First-principles data

Crystal & System & Method & Remark & Result \\
\hline
gaseous AlH(NH2) & name: amidohydridoaluminium & ωB97M-V//ωB97X-D3(BJ) & not checked against measurements & ionisation energy (vertical) 7.60 eV; adiabatic ionisation energy 6.71 eV; vertical electron affinity EA_v 0.68 eV; adiabatic electron affinity Eea 1.02 eV; E(neutral) − E(anion) at the anion's equilibrium geometry 1.27 eV \\
gaseous PtHMe3 & name: hydridotrimethylplatinum & PBE0-D3(BJ)//ωB97X-D3(BJ) & not checked against measurements & ionisation energy (vertical) 8.24 eV; adiabatic ionisation energy 7.62 eV; vertical electron affinity EA_v 0.52 eV; adiabatic electron affinity Eea 1.50 eV; E(neutral) − E(anion) at the anion's equilibrium geometry 2.47 eV \\
gaseous OsBr & name: osmium monobromide & CCSD(T)//ωB97X-D3(BJ) & not checked against measurements; includes a large, rough spin-orbit shift & ionisation energy (vertical) 8.41 eV; adiabatic ionisation energy 8.42 eV; vertical electron affinity EA_v 1.74 eV; adiabatic electron affinity Eea 1.97 eV \\
gaseous InF3(CO) & name: carbonyltrifluoroindium & r2SCAN-D4//ωB97X-D3(BJ) & not checked against measurements & ionisation energy (vertical) 12.36 eV; adiabatic ionization energy (AIE) including structural rearrangement of the cation 11.25 eV; vertical electron affinity EA_v 0.92 eV \\
gaseous AlMe2(dmp) & name: (3-dimethylaminopropyl)dimethylaluminium & B2GP-PLYP-D3(BJ)//ωB97X-D3(BJ) & not checked against measurements & ionisation energy (vertical) 8.43 eV; adiabatic ionisation energy 7.38 eV \\
gaseous InH(OMe) & name: hydrido(methoxo)indium & r2SCAN-D4//ωB97X-D3(BJ) & not checked against measurements & ionisation energy (vertical) 7.94 eV; adiabatic ionisation energy 7.09 eV; vertical electron affinity EA_v 1.25 eV; adiabatic electron affinity Eea 1.73 eV; E(neutral) − E(anion) at the anion's equilibrium geometry 2.01 eV \\
gaseous SiHBr2 & name: dibromosilyl radical & ωB97M-V//ωB97X-D3(BJ) & not checked against measurements & ionisation energy (vertical) 8.59 eV; vertical electron affinity EA_v 1.73 eV; adiabatic electron affinity Eea 2.64 eV; E(neutral) − E(anion) at the anion's equilibrium geometry 3.30 eV \\
gaseous CuCp(C2Me2) & name: (2-butyne)(cyclopentadienyl)copper & B2GP-PLYP-D3(BJ)//ωB97X-D3(BJ) & not checked against measurements & ionisation energy (vertical) 7.04 eV; adiabatic ionisation energy 6.99 eV \\
gaseous TaF5(NCMe) & name: (acetonitrile)pentafluorotantalum & r2SCAN-D4//ωB97X-D3(BJ) & not checked against measurements & ionisation energy (vertical) 12.21 eV; adiabatic ionization energy (AIE) including structural rearrangement of the cation 11.57 eV; adiabatic electron affinity Eea 1.32 eV; E(neutral) − E(anion) at the anion's equilibrium geometry 3.02 eV \\
gaseous TaCl5(SMe2) & name: pentachloro(dimethyl sulfide)tantalum & PBE0-D3(BJ)//ωB97X-D3(BJ) & not checked against measurements & ionisation energy (vertical) 9.78 eV; vertical electron affinity EA_v 1.96 eV; adiabatic electron affinity Eea 2.27 eV; E(neutral) − E(anion) at the anion's equilibrium geometry 2.57 eV \\
gaseous N2 & name: nitrogen & B2GP-PLYP-D3(BJ)//ωB97X-D3(BJ) & - & ionisation energy (vertical) 15.61 eV; adiabatic ionisation energy 15.57 eV \\
gaseous GeH(SiH3) & name: hydrido(silyl)germanium & PBE0-D3(BJ)//ωB97X-D3(BJ) & - & ionisation energy (vertical) 8.70 eV \\